Q: What does DFT-PBEsol give for a neutral Y interstitial in YPdGa2Al4 in P4/mmm (32-atom cell, from the pure elements)?
A: The defect formation enthalpy ΔH<sub>f</sub> is 2.32 eV.

Task: estimate the DFT (LDA) result for a neutral Ti-on-Mo antisite (site 2 of 2) in Ti2SiMoC4 in P3m1 (48-atom cell, from the pure elements) (remark: doubtful: it includes the strain energy of another functional's geometry).
Answer: defect formation enthalpy ΔH<sub>f</sub> -1.41 eV